Computed values

formula  space group  method  result
HfSnO4  Cmmm, no. 65  DD-RSH-CAM with spin-orbit coupling  offset of the lowest direct gap above the band gap calculated with DD-RSH-CAM 0.00 eV
Ac2Ru2Al(0 1 0)  Cmce, no. 64  DFT-r2SCAN  surface formation energy 0.78 J m⁻²